DFT results

the reactant complex of the gas-phase protolysis Al(C2H5)3 + CH3C(O)OH → Al(CH3C(O)O)(C2H5)2 + C2H6, singlet; PBE0-D3(BJ)//ωB97X-D3(BJ) (remark: not checked against measurements); enthalpy at 298 K with respect to the infinitely separated reactants -92.5 kJ mol⁻¹
product complex of the gas-phase abstraction NbH3Cp2 + Cl → NbH2Cp2 + HCl, spin-1/2 state; PW6B95-D3(BJ)//ωB97X-D3(BJ) (remark: not checked against measurements); enthalpy at 298 K with respect to the infinitely separated reactants -207.3 kJ mol⁻¹